DFT results

[MACE-MPA-0 (machine-learned potential)] ordered ScGa0.5Al0.5O3 [No. 146]: cell volume per atom = 10.6 Å^3/atom
[rev-vdW-DF2] InBN2 [No. 59]: cell volume per atom = 11.3 Å^3/atom